DFT results

formula & space group & system & method & remark & result \\
\hline
butanal adsorbed on bare TiN(100) & - & coverage 0.86 per nm², intact & vdW-DF2 & - & shortest bond from adsorbate O to surface Ti 1.85 Å \\
clean (111) surface of rhodium & - & Cl atom (bonded to 3 Rh of the surface) of reacted HCl (split into Cl (on Rh) and H (on Rh)), at a coverage of 1.01/nm² & r2SCAN ΔSCF on r2SCAN+rVV10 geometries & other products may be lower & Cl 2p3/2 core-level binding energy (CLBE, Fermi-level reference, aligned to one measured peak) 198.64 eV \\
single O-for-Mo substitution 2.4 Å under the terminating Si plane of Mo$_{3}$Si(110) & - & optimized geometry has O off its nominal site & BEEF-vdW on rescaled rev-vdW-DF2 geometries & the same calculation in rev-vdW-DF2 missed its lab check on pure metals & substitution energy of O for Mo (O referenced to gas-phase H$_{2}$O minus H$_{2}$, Mo to solid Mo) 2.78 eV; segregation energy E$_{seg}$ with respect to the same type of site at a depth of 4.1 Å (negative if this site is favoured) -0.22 eV \\
the second intermediate in the aqueous cleavage of the Si-Si bond of Si(OH)3-SiH3 (a cluster model of silicon) by NH3 & - & 3 further explicit waters, etchant at 1 mol/L, associative path; at this point: with the bond broken and a new group on the center & B3LYP-D4/C-PCM & - & distance between the central Si and the leaving Si 4.109 Å; new-bond length d(Si–N) 1.837 Å; ∠(new bond, bond to LG) 71 ° \\
tetragonal (P42/nmc) HfO2 & - & clamped to the polar phase's (011) plane at +2% biaxial strain, in its own lowest orientation & r2SCAN+rVV10 & the tetragonal cell is distorted, and is tetragonal only on average & average Bader charge of Hf 2.73 e; average Bader charge of O -1.37 e \\
InSb & F$\bar{4}$3m, #216 & substitutional Mg on the In site at the (111) intrinsic stacking fault, -1 charge state, referenced to the corresponding bulk site on the energetically favored side of the polar fault & r2SCAN (VASP) & not checked against measurements; uncertain by about 0.005 eV from the potential step across the fault & site energy at 0.5 Å from the fault center toward the cation face (hexagonal stacking) 0.000 eV; segregation energy E$_{seg}$ (negative if favourable) in locally hexagonal stacking, 3.3 Å from the fault centre on the anion-face side -0.009 eV; relative energy of the site with local cubic stacking 4.3 Å from the fault midplane on the cation-face side 0.004 eV; site energy E$_{site}$ in cubic (ABC) stacking at a distance of 7.1 Å from the central plane of the fault in the anion-face direction 0.001 eV \\
gas-phase dissociation Zn(OH)(iPr-amd)⁺ → Zn(OH)⁺ + iPr-amd & - & iPr-amd: N,N'-diisopropylacetamidinato & ωB97M-V//ωB97X-D3(BJ) & not checked against measurements & dissociation energy at 0 K 4.95 eV \\
amorphous In-Zn oxide (In:Zn = 2:1) & - & Zn atom (bonded to 4 O; 3.78 Å from the defect) at interstitial H (charge +1; as a hydroxyl; nearest metals In at 2.6 Å, In at 2.6 Å, Zn at 2.7 Å, Zn at 2.8 Å and Zn at 3.0 Å) & LAK on r2SCAN geometries & such values missed their lab check; a learned potential made the glass; includes a lasting rearrangement of the glass; the sign means little, as η is near 1 & ⁶⁷Zn quadrupole coupling constant (C_Q) -15.2 MHz \\